{"compound": "baddeleyite (zirconia)", "system": "Ta(Zr)–Vac(O) center, charge 0, spin 1/2, on the O site with 4 Zr at a mean 2.21 Å, about C1 symmetry, nucleus: Zr with 6 O at 2.04 to 2.31 Å, 3.32 Å from the atom with the most spin", "method": "PBEsol on HSE06 geometries", "remark": "hardly checked against measurements for such a metal; the isotropic part is numerically unsure by about 3 MHz; the isotropic part lacks core polarization", "isotropic hyperfine parameter a for zirconium-91 [MHz]": 5.16}